{"formula": "MnNiP4", "sg": "P2/m, #10", "xc": "DFT (r2SCAN)", "remark": "metallic, and in good metals electrons carry most of the heat", "bulk over shear modulus": 1.24, "longitudinal sound speed [km/s]": 8.34, "transverse sound speed [km/s]": 5.19, "mean sound speed [km/s]": 5.72, "Debye temperature [K]": 723, "minimum lattice thermal conductivity [W/(m K)]": 1.9}
{"formula": "Sm5Ir2O12", "sg": "C2/m", "xc": "DFT (r2SCAN)", "net moment without 4f moments [μB per formula unit]": 0.00}
{"formula": "C12H17PS", "sg": "P1, #1", "xc": "hybrid DFT (HSE06)", "calculated band gap [eV]": 4.4}
{"formula": "La2PdSi", "sg": "Amm2, #38", "xc": "DFT (r2SCAN)", "states at the Fermi level per eV per atom of its element (La 5d)": 0.49, "states at the Fermi level per eV per atom of its element (La 4f)": 0.064, "states at the Fermi level per eV per atom of its element (Pd 4d)": 0.12, "states at the Fermi level per eV per atom of its element (Si 3p)": 0.34}